{"formula": "trigonal RbLiHgF6", "sg": "P312", "xc": "DFT (PBEsol)", "mean density of states in a window of roughly ±0.2 eV centred on EF [states/eV per atom]": 1.114}